Calculated properties

DFT-r2SCAN gives L12 PtFe3 in Pm-3m a minimum site-exchange energy of two unlike atoms of 0.43 eV.